| formula | system | theory | remark | result |
|---|---|---|---|---|
| (101) surface of α-cristobalite SiO₂ with 4.9 Q³ silanols per nm² | reaction O-H* + TiCp(NMe2)3 → O-Ti(C5H5)(NMe2)2* + HNMe2 (first ligand exchange), 1.63 nm² supercell | r2SCAN+rVV10 | not checked against measurements | E_ads before reaction (negative = bound) -1.10 eV; net energy change from isolated reactants to isolated products -1.51 eV; reaction energy from separated reactants to separated products at the most favorable site found -1.64 eV; reaction energy from isolated reactants to adsorbed products (before desorption) -1.34 eV |
| H-terminated Si(100)-(2×1) with one H per dimer atom | reaction Si-H* + PO(OMe)3 → Si-PO(OMe)2* + MeOH (ligand exchange on a hydrogen-ended surface), 1.18 nm² supercell | HSE06-D3(BJ)//r2SCAN+rVV10 | not checked against measurements | E_ads before reaction (negative = bound) -0.58 eV; net energy change from isolated reactants to isolated products 0.12 eV; reaction energy from isolated reactants to adsorbed products (before desorption) -0.11 eV; energy of desorption of the volatile reaction product 0.23 eV |